DFT results

BEEF-vdW predicts that orthorhombic ordered Cd₀.₅Zn₀.₅S [#26] has a theoretical band gap of 1.62 eV.